First-principles data

1. α-cristobalite SiO<sub>2</sub>(101) with single silanols (one OH per surface Si) at 4.9 per nm², reaction O-H* + SbBr3 → O-SbBr2* + HBr (first ligand exchange), in-plane supercell area 1.63 nm²: transition-state theory on r2SCAN+rVV10 (remark: this method missed its lab check on barriers; a higher saddle may lie on the way; the products lie above the transition state) decadic logarithm of the rate per available site in 1/s, from the gas phase over the barrier, at 1 Torr and 100 °C -0.4, decadic logarithm of the rate per available site in 1/s, from the gas phase over the barrier, at 1 Torr and 200 °C -0.3, decadic logarithm of the rate per available site in 1/s, from the gas phase over the barrier, at 1 Torr and 300 °C -0.2, decadic logarithm of the rate per available site in 1/s, from the gas phase over the barrier, at 1 Torr and 400 °C -0.1, base-10 logarithm of the rate constant (s⁻¹) at 100 °C, with the adsorbed state as the initial state 3.4, base-10 logarithm of the rate constant (s⁻¹) at 200 °C, with the adsorbed state as the initial state 5.3